Computed values

Compound & Symmetry & Functional & Result \\
\hline
CdBe$_{3}$STe$_{3}$ & #160 & PBEsol & lowest optical phonon at the zone centre (negative if imaginary) 66.99 cm⁻¹; mean electronic relative permittivity 7.587; long-wavelength refractive index (mean over directions) 2.755 \\
Ti$_{3}$GeN$_{2}$ & #194 & PET-MAD-S 1.6 (machine-learned potential) & lowest optical phonon at the zone centre (negative if imaginary) 71.63 cm⁻¹ \\
PdAu$_{2}$Zn$_{2}$ & #166 & PBEsol & lowest optical phonon at the zone centre (negative if imaginary) 96.83 cm⁻¹ \\
lanthanum scandate & #187 & PBEsol & lowest optical phonon at the zone centre (negative if imaginary) 110.1 cm⁻¹; mean electronic relative permittivity 4.006; mean lattice thermal conductivity at 300 K 10.09 W/(m K); lattice thermal conductivity across the c axis at 300 K 9.002 W/(m K); lattice thermal conductivity along the c axis at 300 K 12.27 W/(m K); mean lattice thermal conductivity at 300 K with a single isotope of each element 10.10 W/(m K) \\